Calculated properties

Within r2SCAN meta-GGA, cobalt interstitial migration in Nb4N3 (space group I4/mmm, #139) is found to have a net atomic charge of Co from Bader analysis, lowest-energy state of -1.24 e, a local magnetic moment on Co in the most stable configuration of 0.0 μB, a ground-state relaxation volume of 10.3 Å^3 and a shortest Co-Nb distance in the lowest-energy state of 2.22 Å.

Within transition-state theory on r²SCAN+rVV10, the reaction [C4H12NSi]* + Ru(chd)(CO)3 → [C4H12NSi]Ru(chd)(CO)2* + CO (Ru(chd)(CO)3 = tricarbonyl(1,3-cyclohexadiene)ruthenium) at a full inhibitor layer of bis(dimethylamino)dimethylsilane (bound by SiMe2(NMe2)2 + H* → SiC4H12N* + C2H7N; 2.1 per nm²) on amorphous SiO2 with 4.1 OH per nm² (1.45 nm² cell, gas at 10 Pa) (remark: not checked against measurements; an unconfirmed saddle; one patch of a glass that a learned potential made; the separated products may be too high; the slab has a lower form; with estimated vibrations) is found to have a log₁₀ of the net reaction rate per surface site (s⁻¹) at 150 °C, side reactions ignored of -15.6, a log₁₀ of the net reaction rate per surface site (s⁻¹) at 250 °C, side reactions ignored of -12.6 and a log₁₀ of the net reaction rate per surface site (s⁻¹) at 350 °C, side reactions ignored of -10.6.

Within LAK on r²SCAN geometries, a Zn atom (bonded to 5 O at 1.92 to 2.10 Å) in amorphous InGaZnO4 (cooled at 270 K/ps) (defect-free, quenched sample 5) (remark: such values missed their lab check; a learned potential made the glass) is found to have a C_Q(⁶⁷Zn) of 23.6 MHz.

an N vacancy in the near-interface region of Si3N4 on polar-face GaN (1.4 Å into the GaN from interface 1, the Ga face, (0001), of GaN against Si3N4, total charge +1, reaction: the N vacancy + H2 → 2 H on its cations) was studied in HISS (remark: one path at one site in one model; not checked against measurements), where its reverse reaction barrier equals 2.20 eV.

A Cl atom (in Cl3MoO; bonded to Mo) of reacted MoOCl4 (split into Cl3MoO (on Cu) and Cl (on Cu)) on bare Cu(111) (coverage 1.14 per nm²) was studied in RPBE ΔSCF on r²SCAN+rVV10 geometries (remark: its lab check passed, but had no case like this; other products may be lower; a charge-transfer final state, so the main line may lie higher), where its BE(Cl 2p3/2) relative to the Fermi edge with single-line experimental calibration equals 197.77 eV.

the m-HfO2(-111)-supported W_2 cluster (bare support) was studied in r²SCAN+rVV10 (remark: this method missed its lab check; reactions weren't searched for, so a lower one may exist), where its energy of the surface-bond-breaking configuration relative to the lowest-energy intact configuration equals -0.37 eV.

Within r2SCAN meta-GGA, ruthenium (space group P6_3/mmc, #194) (stretched along [0001] with all other stress components relaxed to a constant 2 GPa hydrostatic tension, stress and strain in excess of their hydrostatic values) (remark: past the first instability in r2SCAN) is found to have a lateral strain normal to both the tensile axis and [2-1-10] at 7.5% elongation of -1.3 %, a lateral strain normal to both the tensile axis and [2-1-10] at 10% elongation of -1.7 %, a lateral strain normal to both the tensile axis and [2-1-10] at 12.5% elongation of -2.0 %, a lateral strain normal to both the tensile axis and [2-1-10] at 15% elongation of -2.4 %, a lateral strain normal to both the tensile axis and [2-1-10] at 17.5% elongation of -2.8 % and a lateral strain normal to both the tensile axis and [2-1-10] at 20% elongation of -3.2 %.

Within HSE06 hybrid DFT, a ruthenium-for-carbon substitution in 3C-silicon carbide (space group F-43m, #216) is found to have a dNN(Ru–Si) at q = +2 of 2.20 Å, a displacement of Ru from the lattice site in charge state +2 of 0.93 Å, a dNN(Ru–Si) at q = +1 of 2.15 Å, a displacement of Ru from the lattice site in charge state +1 of 0.99 Å, a dNN(Ru–Si) at q = 0 of 2.16 Å and a displacement of Ru from the lattice site in charge state 0 of 0.00 Å.

Within HSE06-D3(BJ)//r²SCAN+rVV10 with a ωB97M-V cluster correction, the etch step (*Si)GeHCl2 + HF(g) + H2O(g) → *SiH + GeHCl2F(g) + H2O(g) (HF breaking the last Ge-Si back bond, with H2O as the proton's relay) on Si(111) with a single hydrogen atom chemisorbed on each first-layer silicon atom (periodic slab with a lateral area of 1.15 nm²) (remark: r2SCAN+rVV10 missed its lab check on barriers) is found to have an E(TS) − E(adsorbed reactants) of 2.34 eV, a ΔETS vs. isolated reactants of 1.58 eV and an Ea,rev (from adsorbed products) of 1.99 eV.

Within detailed balance with unit sticking on RPBE//rev-vdW-DF2, SiI2 adsorbed on Si-terminated ZrSi2(021) (axes c < a < b) (remark: the same calculation in rev-vdW-DF2 missed its lab check on binding energies) is found to have a log10 of the desorption rate constant in s⁻¹ at 200 °C of 1.2, a log10 of the desorption rate constant in s⁻¹ at 300 °C of 3.9 and a log10 of the desorption rate constant in s⁻¹ at 400 °C of 5.8.

An ordered monolayer of the alkyne C14H26 (R-C≡CH → RCC* + ½ H2, R = dodecyl) on bare Mo(110) surface (grafting density 3.58 molecules/nm², 1 per simulation cell) was studied in rev-vdW-DF2 (remark: this kind of calculation missed its lab check), where its monolayer thickness (top atom of the uncoated surface to top atom of the molecules, excluding H) equals 12.0 Å.

An F atom (bonded to Hf) of intact adsorbed HfF4 on clean W(110) surface (surface coverage 0.88 nm⁻²) was studied in r²SCAN+rVV10, where its bond distance R(F–Hf) equals 1.90 Å and its Δz above the uppermost heavy atom of the adsorbate-free surface equals 3.9 Å.